Calculations on the (112) surface of ZrCo2Si2 (P4/nmm) (no spin) with r2SCAN yield a workfunction of 4.54 eV.
With r2SCAN, we obtain for the (0 2 1) surface plane of orthorhombic Sc₃Ni (Pnma, orthorhombic) (spin-restricted) a workfunction of 3.45 eV.
With r2SCAN, we obtain for the (1 1 1) surface plane of cubic IrGa₂ (Fm-3m, cubic) a workfunction of 4.45 eV.
With r2SCAN, we obtain for the (1 0 3) surface plane of orthorhombic ThTiN₂ (Pmmn, orthorhombic) a workfunction of 2.72 eV.
Calculations on the (11-20) surface plane of rhombohedral Zr₂Ru₃OsSi₂ (R3m, rhombohedral) with r2SCAN yield a workfunction of 4.06 eV.
Calculations on the (107) surface of Th2O2S (I4/mmm) with r2SCAN yield a workfunction of 3.06 eV.
Calculations on the (0 1 1) surface plane of orthorhombic Sc₂Fe₂RuAl (Cmcm, orthorhombic) with r2SCAN yield a workfunction of 3.48 eV.
With r2SCAN, we obtain for the (1 1 0) surface plane of orthorhombic NbGaAl (Imm2, orthorhombic) a workfunction of 4.04 eV.
Calculations on the (0001) surface plane of rhombohedral Y₃Pd₂ (R-3, rhombohedral) with r2SCAN yield a workfunction of 3.16 eV.
With r2SCAN, we obtain for the (100) surface of CaTaO3 (Pnma) a workfunction of 3.17 eV.
Calculations on the (1 1 1) surface plane of monoclinic Lu₂NiSi₆ (C2/m, monoclinic) (spin-restricted) with r2SCAN yield a workfunction of 3.85 eV.
Calculations on the (11-21) surface plane of hexagonal V₅Ge₃ (P6₃/mcm, hexagonal) with r2SCAN yield a workfunction of 4.19 eV.
With r2SCAN, we obtain for the (0 0 1) surface plane of tetragonal Rb₂Nb₅O₈ (P4/mmm, tetragonal) a workfunction of 1.98 eV.
Calculations on the (210) surface of Nb3Al2C (P4132) with r2SCAN+rVV10 yield a workfunction of 4.10 eV.
Calculations on the (1 1 1) surface plane of tetragonal BaCoGa₆ (P4/mmm, tetragonal) with r2SCAN yield a workfunction of 3.25 eV.
Calculations on the (10-12) surface plane of hexagonal V₂SiC (P6₃/mmc, hexagonal) with r2SCAN yield a workfunction of 3.79 eV.
Calculations on the (10-17) surface of Ca3Ni3Au2 (R-3m) (no spin) with r2SCAN yield a workfunction of 3.13 eV.
Calculations on the (0001) surface plane of hexagonal NaLu₂Se₃ (P6₃/mmc, hexagonal) with r2SCAN yield a workfunction of 1.51 eV.
Calculations on the (0 0 1) surface plane of monoclinic Nb₂₄As₁₇S₁₀ (Cm, monoclinic) with r2SCAN yield a workfunction of 5.99 eV.
Calculations on the (0001) surface plane of trigonal Nb₃C₂O₂ (P-3m1, trigonal) with r2SCAN yield a workfunction of 6.84 eV.
With r2SCAN, we obtain for the (01-18) surface plane of rhombohedral CaInGe₂Te₄ (R-3m, rhombohedral) a workfunction of 4.31 eV.
Calculations on the (1 0 0) surface plane of CsCl-type RuSi with PBEsol yield a workfunction of 4.62 eV.
Calculations on the (1 1 0) surface plane of tetragonal Cr₂SbO₆ (P4₂/mnm, tetragonal) with r2SCAN yield a workfunction of 6.35 eV.
Calculations on the (0001) surface plane of hexagonal WOs₃Ir₃ (P6₃/m, hexagonal) with r2SCAN yield a workfunction of 5.39 eV.